| Crystal | Symmetry | Case | Method | Remark | Result |
|---|---|---|---|---|---|
| MgZnSe2 | R3m | conduction-band electrons | r2SCAN with spin–orbit coupling | - | S at carrier concentration 1e+18 cm⁻³ and T = 600 K -354 μV K⁻¹; S at carrier concentration 1e+19 cm⁻³ and T = 600 K -170 μV K⁻¹; S at carrier concentration 1e+20 cm⁻³ and T = 600 K -53 μV K⁻¹ |
| Na2Mg2RuH8 | Pbam | conduction-band electrons | r2SCAN with spin–orbit coupling | - | S at carrier concentration 1e+18 cm⁻³ and T = 600 K -645 μV K⁻¹; S at carrier concentration 1e+19 cm⁻³ and T = 600 K -446 μV K⁻¹; S at carrier concentration 1e+20 cm⁻³ and T = 600 K -249 μV K⁻¹; S at carrier concentration 1e+21 cm⁻³ and T = 600 K -81 μV K⁻¹ |
| SC16 GaAs | - | conduction-band electrons | r2SCAN with spin–orbit coupling | The undoped crystal's own electrons and holes change the coefficient by 10 μV/K or more up to 10¹⁸ per cm³ at 300 K, up to 10¹⁹ at 600 K and up to 10¹⁹ at 900 K, and the second set's often at heavier doping and lower temperature too. Those values hang on the gap, and on giving electrons and holes the same relaxation time. r2SCAN can close a real gap | S at carrier concentration 1e+18 cm⁻³ and T = 600 K -82 μV K⁻¹; S at carrier concentration 1e+19 cm⁻³ and T = 600 K -118 μV K⁻¹; S at carrier concentration 1e+20 cm⁻³ and T = 600 K -129 μV K⁻¹ |
| ZnHfN2 | I41/amd | holes | HSE06 with spin–orbit coupling | - | S at carrier concentration 1e+18 cm⁻³ and T = 600 K 649 μV K⁻¹; S at carrier concentration 1e+19 cm⁻³ and T = 600 K 451 μV K⁻¹; S at carrier concentration 1e+20 cm⁻³ and T = 600 K 257 μV K⁻¹; S at carrier concentration 1e+21 cm⁻³ and T = 600 K 89 μV K⁻¹ |
| Sc3OsC4 | C2/m | p-type carriers | r2SCAN with spin–orbit coupling | The undoped crystal's own electrons and holes change the coefficient by 10 μV/K or more up to 10²¹ per cm³ at 300 K, up to 10²¹ at 600 K and up to 10²¹ at 900 K, and the second set's often at heavier doping and lower temperature too. Those values hang on the overlap, and on giving electrons and holes the same relaxation time. r2SCAN can close a real gap. HSE06 gives these bands no gap | S at carrier concentration 1e+18 cm⁻³ and T = 600 K 23 μV K⁻¹; S at carrier concentration 1e+19 cm⁻³ and T = 600 K 23 μV K⁻¹; S at carrier concentration 1e+20 cm⁻³ and T = 600 K 23 μV K⁻¹; S at carrier concentration 1e+21 cm⁻³ and T = 600 K 20 μV K⁻¹ |
| Ca(HF2)2 | Fddd | p-type carriers | r2SCAN with spin–orbit coupling | The holes are so heavy that they may hop rather than move in bands, which the calculation assumes | S at carrier concentration 1e+18 cm⁻³ and T = 600 K 847 μV K⁻¹; S at carrier concentration 1e+19 cm⁻³ and T = 600 K 649 μV K⁻¹; S at carrier concentration 1e+20 cm⁻³ and T = 600 K 451 μV K⁻¹; S at carrier concentration 1e+21 cm⁻³ and T = 600 K 260 μV K⁻¹ |
| HgZnS2 | Pmn21 | p-type carriers | r2SCAN with spin–orbit coupling | The undoped crystal's own electrons and holes change the coefficient by 10 μV/K or more up to 10¹⁸ per cm³ at 900 K, and the second set's often at heavier doping and lower temperature too. Those values hang on the gap, and on giving electrons and holes the same relaxation time. r2SCAN usually makes a gap too narrow. HSE06 gives these bands a gap of 1.48 eV | S at carrier concentration 1e+18 cm⁻³ and T = 600 K 621 μV K⁻¹; S at carrier concentration 1e+19 cm⁻³ and T = 600 K 424 μV K⁻¹; S at carrier concentration 1e+20 cm⁻³ and T = 600 K 231 μV K⁻¹; S at carrier concentration 1e+21 cm⁻³ and T = 600 K 92 μV K⁻¹ |
| Ba3CaGe2 | Ibam | conduction-band electrons | HSE06 with spin–orbit coupling | - | S at carrier concentration 1e+18 cm⁻³ and T = 600 K -259 μV K⁻¹; S at carrier concentration 1e+19 cm⁻³ and T = 600 K -241 μV K⁻¹; S at carrier concentration 1e+20 cm⁻³ and T = 600 K -98 μV K⁻¹; S at carrier concentration 1e+21 cm⁻³ and T = 600 K -73 μV K⁻¹ |
| PbO | Pnma | electrons | HSE06 with spin–orbit coupling | - | S at carrier concentration 1e+18 cm⁻³ and T = 600 K -550 μV K⁻¹; S at carrier concentration 1e+19 cm⁻³ and T = 600 K -354 μV K⁻¹; S at carrier concentration 1e+20 cm⁻³ and T = 600 K -176 μV K⁻¹; S at carrier concentration 1e+21 cm⁻³ and T = 600 K -49 μV K⁻¹ |
| As2Se3 | C2/m | holes | HSE06 with spin–orbit coupling | - | S at carrier concentration 1e+18 cm⁻³ and T = 600 K 688 μV K⁻¹; S at carrier concentration 1e+19 cm⁻³ and T = 600 K 490 μV K⁻¹; S at carrier concentration 1e+20 cm⁻³ and T = 600 K 294 μV K⁻¹; S at carrier concentration 1e+21 cm⁻³ and T = 600 K 105 μV K⁻¹ |
| cubic perovskite BaTiO3 | - | conduction-band electrons | HSE06 with spin–orbit coupling | - | S at carrier concentration 1e+18 cm⁻³ and T = 600 K -704 μV K⁻¹; S at carrier concentration 1e+19 cm⁻³ and T = 600 K -506 μV K⁻¹; S at carrier concentration 1e+20 cm⁻³ and T = 600 K -311 μV K⁻¹; S at carrier concentration 1e+21 cm⁻³ and T = 600 K -134 μV K⁻¹ |
| K3AuSe2 | R-3c | electrons | HSE06 with spin–orbit coupling | - | S at carrier concentration 1e+18 cm⁻³ and T = 600 K -499 μV K⁻¹; S at carrier concentration 1e+19 cm⁻³ and T = 600 K -303 μV K⁻¹; S at carrier concentration 1e+20 cm⁻³ and T = 600 K -128 μV K⁻¹ |